{"compound": "OH-terminated α-cristobalite SiO₂(101) bearing 4.9 single Si–OH groups per square nanometer", "system": "N atom (in C9H17HfN2O3; bonded to 2 C and Hf; accepting an H bond from O; one of 2 alike) of the adsorbed product of the step O-Hf(C5H5)(NMe2)2* + O3 → O-Hf(C5H5)(NMe2)(NMeCH2-OOOH)* (earlier: HfCp(NMe2)3 binds at O-H and loses NMe2 as HNMe2), adsorbed at an areal density of 0.61/nm²", "method": "r2SCAN ΔSCF on r2SCAN+rVV10 geometries", "remark": "not checked against measurements; the product may have lower forms", "core-level shift of N 1s, referenced to N bonded to 2 C and Hf in isolated HfCp(NMe2)3, mean of 3 such atoms [eV]": 0.79, "ground-state (initial-state) contribution to the N 1s binding-energy shift relative to N bonded to 2 C and Hf in gaseous HfCp(NMe2)3, averaged over 3 such atoms [eV]": 1.27, "final-state contribution to the N 1s core-level shift vs. N bonded to 2 C and Hf in gas-phase HfCp(NMe2)3, averaged over 3 such atoms [eV]": -0.48}
{"compound": "one silicon atom on suspended defect-free monolayer 1H-WS₂", "method": "rev-vdW-DF2 on r2SCAN+rVV10 geometries", "remark": "r2SCAN+rVV10 missed the one such barrier measured; bonds of the sheet break open; partly strain, at r2SCAN+rVV10's lattice constant", "energy of the membrane-crossing transition state relative to the separated atom and sheet [eV]": 1.95}